Computed values

Crystal, Space group, Case, Functional, Lowest zone-centre optic mode frequency (negative when imaginary) [cm-1]
CuFe2CoNi, P4mm, -, PET-OMat-S (machine-learned potential), 58.41
AlNbW6, "R-3m, No. 166", -, PET-OMat-S (machine-learned potential), 101.9
CoHgNi2, "P4/mmm, No. 123", -, PET-OMat-S (machine-learned potential), 79.90
Cr8Sn, "I4/mmm, No. 139", -, PET-OMat-S (machine-learned potential), -89.61
Pt5Rh2, "C2/m, No. 12", -, PET-OMAD-S (machine-learned potential), 96.97
Mn4NiTa5, "P4/mmm, No. 123", -, PET-OMat-S (machine-learned potential), 46.83
COS, "R3m, No. 160", P = 1.5 GPa, r²SCAN+D3(BJ), 136.5
Pb2S4SnZn, "P4/mmm, No. 123", -, PET-MAD-S 1.6 (machine-learned potential), -156.6
Mo8Ni2Ta, "C2/m, No. 12", -, EAM (force field), 109.7
Au2Sn3, "P6_3/mmc, No. 194", -, PET-OMat-S (machine-learned potential), 17.79
TaNbAs2, Imm2, -1.2% biaxial strain in the (001) plane, PET-OMat-S (machine-learned potential), 131.7
CuKPS4, "I-4, No. 82", -, PET-OMat-S (machine-learned potential), 31.11